TiMo2PtS8 (space group P3m1) was studied in r²SCAN+rVV10 (remark: doubtful), where its near-Fermi-level density of states (DOS, window half-width ≈ 0.4 eV) equals 0.301 states/eV per atom. Within PBE+D3(BJ), InGa3S4 (space group P3m1) is found to have a calculated bandgap energy of 1.22 eV. Within GW (G0W0@PBE), rhombohedral cesium germanium tribromide (biaxial ε<sub>∥</sub> = +1%, (0001) plane) is found to have a calculated bandgap energy of 2.74 eV. Within PBE+D3, Al3AsSb2 (space group P3m1) is found to have a directionally averaged hole effective mass (harmonic mean) of 0.186 m0. Zr<sub>4</sub>SSe<sub>6</sub>Te (space group P3m1) (biaxial ε<sub>∥</sub> = +0.5%, (0001) plane) was studied in GFN1-xTB (tight binding) (remark: doubtful: it relaxed to a cell whose proportions differ from the given one's by over 8%), where its near-Fermi-level density of states (DOS, window half-width ≈ 0.4 eV) equals 0.517 states/eV per atom, its energy difference ΔE with respect to the unstrained lattice equals 0.388 meV per atom and its ⟨σ<sub>∥</sub>⟩ (tension positive) equals 0.447 GPa. Within DFT-PBE, CdCuO<sub>2</sub> (space group R3m) (-0.5% [0001] uniaxial strain) (remark: doubtful) is found to have a minimum first-shell coordination distance d<sub>min</sub> of Cu of 1.970 angstrom and an average strain perpendicular to the loading direction of 0.211 %. HfLu (space group P-6m2) was studied in LAK, where its volume per atom equals 26.3 Å3/atom. LaBiAl2O6 (space group P42/mcm) (-2% biaxial strain in the (001) plane) was studied in DFT-r2SCAN, where its out-of-plane strain ε<sub>⊥</sub> for the (001) orientation equals 1.776 %.